{"compound": "amorphous Ga-Zn oxide (Ga:Zn = 1:2)", "system": "Ga atom (bonded to 4 O; 3.02 Å from the defect) at interstitial H (charge -1; as a hydroxyl; nearest metals Zn at 2.5 Å, Zn at 2.7 Å, Zn at 2.8 Å, Ga at 2.9 Å and Ga at 3.0 Å)", "method": "LAK on r²SCAN geometries", "remark": "such values missed their lab check; a learned potential made the glass; it may ionize in a larger cell; metals trap two of the electrons, and in HSE06 such forms are almost never as stable as charge +1", "⁷¹Ga quadrupolar coupling constant C_Q [MHz]": 16.7}
{"compound": "gas-phase reaction Ru(CO)4(thf) → Ru(CO)3(thf) + CO", "system": "thf: tetrahydrofuran", "method": "PBE0-D3(BJ)", "reactant Ru-C distance to the leaving group [Å]": 1.943, "Wiberg-Mayer bond order to the leaving group (total)": 0.81, "inverse compliance constant of the breaking bond [N/m]": 212, "total Bader charge of the departing ligand in the reactant complex [e]": -0.23, "electronic bond dissociation energy without fragment relaxation [kJ/mol]": 176}